Computed values

Calculations on the etch step (*Ge)GeBr3 + Br2(g) → *GeBr + GeBr4(g) (Br2 breaking the last Ge-Ge back bond; once the site has reacted with 2 HBr) on Ge(111) with one H on each top Ge atom (1.25 nm² cell) with r²SCAN+rVV10 (remark: not checked against measurements) yield a ΔE$_{ads}$ before reaction (negative if bound) of -0.48 eV and a ΔE$_r$ from isolated reactants to desorbed products of -1.84 eV.

With rev-vdW-DF2//r²SCAN+rVV10, we obtain for the reaction O-WF5* + HCOOH → O-WF4(O2CH)* + HF (co-reactant's ligand exchange; following O-H* + WF6 → O-WF5* + HF; the grafted W is bonded to one O of the surface) on α-cristobalite SiO$_2$(101) with a single-silanol density of 4.9 nm⁻² (1.63 nm² cell) (remark: not checked against measurements) a ΔE$_{ads}$ of the pre-reaction complex (negative when bound) of -0.78 eV, a ΔE from infinitely separated reactants to infinitely separated products of 0.37 eV, a ΔE from infinitely separated reactants to infinitely separated products for the best of the sites tested of 0.30 eV, a reaction energy ΔE$_r$ before product desorption, referenced to the separated reactants of -0.16 eV and a desorption energy of the gas-phase product of 0.53 eV.

Calculations on the reaction GeH3C4H9(g) → GeH2C4H9* + H* (dissociative adsorption) at neighbouring atoms of two dimers in one row (bare Si and bare Si) on otherwise H-saturated Si(001)(2×1) (2.36 nm² cell) with HSE06-D3(BJ)//r²SCAN+rVV10 (remark: not checked against measurements) yield an adsorption energy of the reactant before it reacts (negative values mean binding) of -0.72 eV and an overall reaction energy, from the separated reactants to the product of -2.96 eV.

Calculations on the etch step (*Si)SiCl3 + Cl(g) → *Si• + SiCl4(g) (Cl• breaking the last Si-Si back bond; once the site has reacted with 2 Cl2) on Si$_{0.5}$Ge$_{0.5}$(100)-(2×1) surface, each dimer atom capped by one Cl (at a site where one Si atom starts bonded to Cl at 2.05, Cl at 2.06, Cl at 2.06, Si at 2.46 Å, 1.22 nm² cell) with HSE06-D3(BJ)//r²SCAN+rVV10 with a CCSD(T) cluster correction (remark: not checked against measurements; includes the strain of a crowded layer; one random arrangement of the alloy; without the halogen atom's spin-orbit coupling) yield a ΔE$_{ads}$ before reaction (negative if bound) of -0.25 eV.